crystal & space group & case & method & remark & result \\
\hline
Ru2CsAs2 (101) surface & I4/mmm & 15.5 Å film & HSE06 hybrid DFT & - & calculated E_gap 0.00 eV \\
keatite (SiO2) & P43212 & Zn substituting for Si (site 1 of 2), 1 in 12 & DFT-LDA & doubtful: it includes the strain energy of another functional's geometry & substitution energy E_sub 9.56 eV \\
NbScN2 (11-20) surface & P6_3/mmc & 4.6 Å film & DFT (PBEsol) & - & surface energy per unit area 3.13 J/m² \\
Al2Rb2SeS3 & Pm & - & r2SCAN meta-GGA & - & RbAlS2–RbAlSe2 mixing energy (Ama2 endmembers as reference) -2.459 meV atom⁻¹ \\
MnLa2MgO6 & R-3 & substitutional lithium on the magnesium site (Li_Mg), 1 in 4 & SOGGA & doubtful: it includes the strain energy of another functional's geometry & substitution energy E_sub 2.57 eV \\
Fe4Mo & P-1 & - & DFT (PBEsol) & - & net magnetic moment μ 1.64 μB per atom \\
Ga2In2NSb3 & C2 & substitutional sulfur on the nitrogen site (S_N), 1 in 4 & PET-OMAD-S (machine-learned potential) & - & substitution energy E_sub -1.06 eV \\
Ga4In4Se7Te & P1 & substitutional zinc on the indium site (Zn_In) (site 1 of 4), 1 in 8 & PBEsol+D3(BJ) & doubtful: it includes the strain energy of another functional's geometry & substitution energy E_sub 0.39 eV \\
CaIrAl5Ga & P4mm & - & SCAN+rVV10 & doubtful: it includes the strain energy of another functional's geometry & CaIrGa6–CaIrAl6 mixing energy (P4/mmm endmembers as reference) -82.73 meV atom⁻¹ \\
MgYIn & P-62m & Zn substituting for Mg, 16.7% Zn & r2SCAN+SOC & - & DOS near E_F (about ±0.4 eV) 0.259 states/eV per atom \\
ZrScP2 & P4/mmm & substitutional antimony on the phosphorus site (Sb_P) (next to 2 Sc and 4 Zr), 1 in 16 & r2SCAN meta-GGA & - & unit cell dimension a 3.780 Å; unit cell dimension c 5.320 Å; mean dopant-site bond length (CN = 6) 2.816 Å; relative change in mean atomic volume 2.228 % \\
SbSe2 & - & isolated sheet & HSE06 hybrid DFT & - & E_vac − E_F 5.47 eV \\
Au2SiTe4 (101) surface & I-42m & 10.4 Å film & HISS & - & DOS near E_F (about ±0.2 eV) 0.496 states/eV per atom \\
CrMoCN & P-3m1 & (11-20) surface, 5.5 Å film & r2SCAN+rVV10 & doubtful: it includes the strain energy of another functional's geometry & surface energy per unit area 3.12 J/m² \\
Sc6Te2Se & C2/m & (010) surface, 7.6 Å film & DFT (PBEsol) & - & E_vac − E_F 3.21 eV \\
RuPt8 & I4/mmm & Rh substituting for Pt (next to 10 Pt and 2 Ru), 1 in 24 & SCAN+rVV10 & - & DOS near E_F (about ±0.4 eV) 1.441 states/eV per atom \\
HgCd4SeTe4 (010) surface & Cm & 6.8 Å film & r2SCAN meta-GGA & - & surface energy per unit area 0.28 J/m² \\
YB (100) surface & Cmcm & 5.3 Å film & PET-MAD-S 1.6 (machine-learned potential) & - & surface energy per unit area 1.92 J/m² \\
Fe7Zr6 & R-3m & - & DFT (PBEsol) & - & DOS near E_F (about ±0.4 eV) 1.083 states/eV per atom; spin polarisation of the electronic states near the Fermi level -8.01 %; VRH shear modulus G 49.93 GPa; modulus of elasticity (Hill average) 133.7 GPa; elastic stiffness constant C11 205.5 GPa; elastic stiffness constant C12 102.3 GPa \\
Mg2YSnN & P4/mmm & neutral Sn-on-Mg antisite, 30-atom cell & AM05 & - & DOS near E_F (about ±0.4 eV) 0.149 states/eV per atom \\
GaNiCe & P-62m & - & r2SCAN meta-GGA & - & DOS near E_F (about ±0.4 eV) 1.671 states/eV per atom \\
TiNb2Mo4Al & R-3m & - & PET-OMat-S (machine-learned potential) & - & VRH shear modulus G 48.32 GPa; modulus of elasticity (Hill average) 133.2 GPa; elastic stiffness constant C11 252.8 GPa; elastic stiffness constant C12 155.4 GPa; elastic stiffness constant C13 137.2 GPa; elastic stiffness constant C33 277.0 GPa \\
Ca2RhIr3Sn4 & C222 & - & BEEF-vdW & - & DOS near E_F (about ±0.4 eV) 0.506 states/eV per atom \\
Al3PdCa2 (10-10) surface & P6_3/mmc & 9.7 Å film & HSE03 & - & E_vac − E_F 3.02 eV \\
NaIBr3 & P-1 & - & r2SCAN meta-GGA & - & calculated largest spacing between adjacent energy levels near the Fermi level 1.897 eV; calculated occupied-unoccupied gap 1.897 eV \\
tetragonal perovskite TiSnO3 & P4mm & - & mBJ & - & absorption edge at α = 10 μm⁻¹ 2.806 eV; reflectivity R(λ = 589 nm) 18.98 %; n at 589 nm 2.544; imaginary part of the refractive index at 589 nm 0.000; n at 193 nm 2.576; imaginary part of the refractive index at 193 nm 1.505 \\
AlZr3Hf2 & Amm2 & - & rMS-RPBEl & - & atomic volume 21.7 Å³/atom \\
PrCsS2 & P6_3/mmc & neutral cesium vacancy (V_Cs), 32-atom cell, from the pure elements & DFT (PBEsol) & - & formation energy E_f 1.78 eV \\
Pd7InGe2 & Fmmm & Sb substituting for Ge, 1 in 6 & r2SCAN+SOC & doubtful: it includes the strain energy of another functional's geometry & substitution energy E_sub 0.52 eV \\
Cd2OS & P3m1 & neutral S vacancy, 36-atom cell, from the pure elements & r2SCAN meta-GGA & - & formation energy E_f 1.51 eV \\
Ni2RhBa2 (11-20) surface & R-3m & 6.3 Å film & r2SCAN meta-GGA & - & surface energy per unit area 0.83 J/m² \\
AsP & P2_1/m & substitutional germanium on the arsenic site (Ge_As), 1 in 16 & HISS & - & DOS near E_F (about ±0.4 eV) 0.067 states/eV per atom \\